ErNiAs (No. 216) was studied in r2SCAN meta-GGA (remark: without LO-TO splitting), where its highest Γ-point phonon frequency equals 187 cm-1.
Within PET-OMat-S (machine-learned potential), Fe5Co2Ni (I4/mmm) is found to have a ΔH$_{f}$ of -0.02 eV atom⁻¹.
AgCd$_{2}$AlS$_{4}$ (No. 121) was studied in DFT (PBEsol), where its compression modulus equals 67 GPa.
Rb2NbO3F (I4mm) was studied in LAK, where its volume per atom equals 16.7 Å³/atom.